According to r²SCAN, Au3CuAg2 (space group C2/m) (-1.5% uniaxial strain along [010]) has a longest distance from Au to its first shell of neighbours of 2.988 Å and a mean transverse strain of 0.801 %.
According to HSE06, BiScS3 (space group P21/m) has a calculated smallest direct gap of 2.398 eV.
According to SOGGA11, CaFeF6 (space group R-3) (remark: doubtful: the average over energy may be far from the value at the Fermi level itself, and can even change the other way) has a density of states within about 0.2 eV of the Fermi level of 1.000 states/eV per atom.
At the HSE12 level, MgSrSi (space group Pnma, #62) shows a calculated band gap of 0.51 eV.
At the SevenNet-l3i5+D3(BJ) (machine-learned potential) level, Al2Ge4O11 (space group P-1) shows a formation energy of -2.05 eV per atom.
According to SCAN, titanium monosilicide (space group Fm3̄m, #225) has a density of states within about 0.4 eV of the Fermi level of 0.303 states/eV per atom.
At the PET-OMAD-S (machine-learned potential) level, Cu2PdZn4 (space group I4/mmm) (remark: without LO-TO splitting) shows a highest zone-center phonon frequency of 263 cm⁻¹.
According to r2SCAN+D3(BJ), N₂S₃O₂ (space group C2/c, #15) (at 6 GPa) has a longest distance from S to its first shell of neighbours of 1.625 Å and a change in volume of -20.24 %.